When one impact of a neutral 75 eV Ar atom on clean Ru(0001) (normal incidence, impact line 0.77 Å from a top Ru atom and 1.30 Å from another Ru atom 2.0 Å below the top, slab at 0 K) is calculated with r2SCAN+rVV10 on r2SCAN geometries (remark: not checked against measurements; not converged with the k-mesh; one trajectory, not a mean), the permanent energy change of the relaxed substrate and any sputtered or scattered species at rest, referenced to the unbombarded substrate and free projectile is 7.26 eV. We ran hybrid DFT (HSE06) on an O vacancy with 2 N in place of 2 O beside it near the interface of Al2SiO5 on GaN(0001) (0.8 Å into the amorphous Al2SiO5 from interface 1, the Ga face, (0001), of GaN against Al2SiO5) (remark: one site in one model; its depth differs with its charge) and found that its net spin polarization N↑ − N↓ in charge state 0 is 0.00 Bohr magnetons. We ran PBEsol ΔSCF on r2SCAN geometries on the (La_{Hf} + F_{i}) complex in monoclinic HfO2 (P21/c) (charge -2, atom: Hf with 7 O at 2.00 to 2.32 Å and 1 F at 2.24 Å, 2.2 Å from the defect) (remark: such values missed their lab check, which had only other elements; the frozen core may make Hf's shifts 10 to 20% too large) and found that its ΔEB(Hf 4f) relative to the perfect crystal is -0.39 eV. We ran DFT (r2SCAN) on an O atom (bonded to 1 In and 2 Ga; 3.91 Å from the defect) at interstitial H (charge +1; as a hydroxyl; nearest metals Ga at 2.5 Å, Ga at 2.6 Å, Ga at 2.8 Å, Ga at 2.9 Å and In at 3.1 Å) in amorphous indium gallium oxide with an atomic In:Ga ratio of 1:2 (remark: not checked against measurements; a learned potential made the glass; includes a lasting rearrangement of the glass; without the cell's charged background, about 0.2 eV higher per unit of positive charge; with the core hole its sign may differ) and found that its initial-state oxygen 1s core-electron binding energy minus its mean value in the film without defects is 0.24 eV and its O 1s binding energy shift without final-state effects, relative to the same atom in the absence of the defect is 0.02 eV. When beryllium diffusion by exchange with a vacancy in Ta2C (P-3m1) (Ta-site substitutional–vacancy pair, vacancy also on the Ta site) is calculated with DFT (r2SCAN), the local magnetic moment on Be in the most stable configuration is 0 Bohr magnetons, the defect-induced volume change upon relaxation, lowest-energy state is -5.2 Å^3 and the d_min(Be-C) in the lowest-energy configuration is 1.87 Å. When out-diffusion of C at the ε-TaN(10-11) surface terminated by N (areal density 1.2 C atoms/nm², from the strongest binding site no more than 2.15 Å below the surface to the strongest one on it) is calculated with r2SCAN+rVV10 + harmonic transition-state theory on rescaled rev-vdW-DF2 geometries and vibrations (remark: not checked against measurements; a host atom moved far off its site; metastable, as a structure with a displaced host atom lies lower; rough, as the saddle is mainly a motion of other atoms), the log10 k (k in s⁻¹) at 200 °C is -0.7, the log10 k (k in s⁻¹) at 300 °C is 1.7 and the log10 k (k in s⁻¹) at 400 °C is 3.4. We ran DFT (r2SCAN) on interfacial diffusion of S along the Ti-terminated Rh(111)–TiN(111) coincidence boundary (16:13 coincidence cell, rotation angle 13.9°, TiN strained by -0.4% and -0.4%) (remark: this method missed its lab check; an idealized interface) and found that its ΔE for moving the solute from its most stable bulk Rh site to the segregation site (negative = downhill) is -0.74 eV. When the reaction I(g) → I(surface) on I-adsorbed Rh(111) (θ = 5.4 I/nm², initially adsorbate-free surface) (lateral cell area of 0.75 nm²) is calculated with r2SCAN+rVV10 (remark: this method missed its lab check; r2SCAN+rVV10's magnetism here may be an artefact), the integral reaction energy at this coverage, averaged from zero coverage is -3.49 eV.